Computed values

Mg substituting for Al at the Σ5 (310)[001] symmetric tilt grain boundary in L12 Al3Sc, one solute atom per 1.06 nm²; DFT-PBEsol (remark: not checked against measurements); energy of the solute at its most stable segregation site minus that on a substitutional site in bulk Al3Sc: -0.32 eV